Calculated properties

wet-etch step in which aqueous F⁻ breaks the Zr-N bond of Zr(OH)3-NH2 (a surface cluster model of surface-oxidized zirconium nitride), 3 additional explicit waters, etchant concentration 1 mol/L, via initial coordination of the entering group to the metal by ωB97M-V/SMD//B3LYP-D4 (remark: this method missed its lab check; includes the metal's uptake of water; the metal may hold too few waters) → electronic energy of the first transition state relative to the separated reactants (Zr-F forms) -131.4 kJ/mol
reaction in water in which H2O2, acting with HF, oxidizes the Ge–Si bond of GeH(SiH3)2-SiH3 (a molecular model of SiGe), 3 additional explicit water molecules, 1 M preassociated etchant, stepwise oxidation by ωB97M-V/SMD//B3LYP-D4 (remark: this method missed its lab check; no saddle was found, so a constrained structure stands in for it) → electronic energy of the first transition state relative to the separated reactants (Si-O forms and H transfer) 54.6 kJ/mol
the aqueous cleavage of the Ta-O bond of TaO(OH)2-OTaO(OH)2 (a cluster model of Ta2O5) by HF2⁻ with NH4⁺, 3 further explicit waters, etchant at 1 mol/L, its parts already together, a path on which the metal first binds the new group by ωB97M-V/SMD//B3LYP-D4 (remark: this method missed its lab check; includes the metal's uptake of water; the metal may hold too few waters; forms with a further bridge, which can be much lower, were left out) → electronic energy of the first transition state relative to the separated reactants (Ta-F forms and H transfer) -141.2 kJ/mol, electronic energy of the third transition state relative to the separated reactants (2 H transfers) -180.1 kJ/mol
Si-Si scission by NH3(aq) (Si model cluster: Si(SiH3)2(OH)-SiH3), associative pathway, 3 additional explicit waters, etchant concentration 1 mol/L by ωB97M-V/SMD//B3LYP-D4 (remark: this method missed its lab check; no saddle was found, so a constrained structure stands in for it) → electronic energy of the first transition state relative to the separated reactants (Si-N forms) -8.6 kJ/mol, electronic energy of the second transition state relative to the separated reactants (Si-Si breaks) 49.7 kJ/mol
the aqueous oxidation of the Si-H bond of Si(SiH3)(PH2)(OH)-H (a cluster model of silicon with phosphorus) by peracetic acid, 3 further explicit waters, etchant at 1 mol/L, multistep oxidation by ωB97M-V/SMD//B3LYP-D4 (remark: this method missed its lab check) → electronic energy of the first transition state relative to the separated reactants (Si-O forms and H transfer) 16.1 kJ/mol
reaction of the HF2⁻ anion with SiH2(OH)–SnH3 (model compound for SiGeSn) that cleaves the Si–Sn linkage in water, associative pathway, 3 additional explicit waters, etchant concentration 1 mol/L by ωB97M-V/SMD//B3LYP-D4 (remark: this method missed its lab check; no saddle was found, so a constrained structure stands in for it) → electronic energy of the first transition state relative to the separated reactants (Si-F forms) -17.1 kJ/mol
the aqueous cleavage of the In-O bond of [In(OH)3-OSi(OH)3]⁻ (a cluster model of a silicate of In) by HF, 3 further explicit waters, etchant at 1 mol/L, a path on which the metal first binds the new group by ωB97M-V/SMD//B3LYP-D4 (remark: this method missed its lab check; includes the metal's uptake of water; the metal may hold too few waters; forms with a further bridge, which can be much lower, were left out) → electronic energy of the first transition state relative to the separated reactants (In-F forms) -93.5 kJ/mol
wet-etch step in which aqueous F⁻ breaks the Si-O bond of the SiO2 cluster model Si(OSiH3)F2-OSiH3, associative pathway, 2 additional explicit waters, etchant concentration 1 mol/L by ωB97M-V/SMD//B3LYP-D4 (remark: this method missed its lab check; no saddle was found, so a constrained structure stands in for it) → electronic energy of the first transition state relative to the separated reactants (Si-F forms) -30.5 kJ/mol
aqueous oxidation of the Si-Si bond of SiH-Si under the dimer of a nine-atom cage cut from Si(100) and capped with H (a cluster model of silicon) by peracetic acid, stepwise oxidation mechanism, 3 additional explicit waters, etchant concentration 1 mol/L by ωB97M-V/SMD//B3LYP-D4 (remark: this method missed its lab check; no saddle was found, so a constrained structure stands in for it) → electronic energy of the first transition state relative to the separated reactants (Si-O forms) 31.5 kJ/mol
breaking of the Ge-O bond by aqueous F⁻ in germanium silicate modeled as the cluster GeF3-OSi(OH)3, associative pathway, 3 additional explicit waters, etchant concentration 1 mol/L by ωB97M-V/SMD//B3LYP-D4 (remark: this method missed its lab check; no saddle was found, so a constrained structure stands in for it) → electronic energy of the first transition state relative to the separated reactants (Ge-F forms) -62.7 kJ/mol